Calculated properties

* orthorhombic Ag1 Hf2 O8 Te1 [Cmmm, No. 65], temp. 300 K: r2SCAN lattice thermal conductivity (a) 14 W/(m K), lattice thermal conductivity (b) 13 W/(m K), lattice thermal conductivity (c) 12 W/(m K)